{"formula": "CSi3", "sg": "P3m1", "case": "(11-20) surface, 6.7 Å film", "xc": "DFT (r2SCAN)", "mean NN distance [angstrom]": 1.966, "extent of the slab's atomic coordinates along the surface normal [angstrom]": 6.425, "smallest interatomic separation [angstrom]": 1.813}
{"formula": "AgGaSSe", "sg": "Cc, #9", "case": "(0 1 0) surface plane, 12.3 Å film", "xc": "DFT (PBEsol)", "mean NN distance [angstrom]": 2.376, "extent of the slab's atomic coordinates along the surface normal [angstrom]": 11.40, "smallest interatomic separation [angstrom]": 2.287}